Calculated properties

gas-phase reaction Ga(SiH3)3 → Ga(SiH3)2 + SiH3 by a collision-limit estimate on r2SCAN-D4//PBE0-D3(BJ) (remark: not checked against measurements) => maximum possible log10 k∞ at 200 °C, k∞ in s⁻¹ -10.7, maximum possible log10 k∞ at 300 °C, k∞ in s⁻¹ -5.8, maximum possible log10 k∞ at 400 °C, k∞ in s⁻¹ -2.3
the gas-phase reaction NbCl4(OH) → NbCl4 + OH by a collision-limit estimate on ωB97M(2)//PBE0-D3(BJ) (remark: not checked against measurements) => maximum possible log10 k∞ at 200 °C, k∞ in s⁻¹ -20.5, maximum possible log10 k∞ at 300 °C, k∞ in s⁻¹ -13.9, maximum possible log10 k∞ at 400 °C, k∞ in s⁻¹ -9.2